Calculations on Ti₂CaSrO₆ in I4̄2m, no. 121 with TPSS yield a theoretical smallest direct gap of 2.284 eV.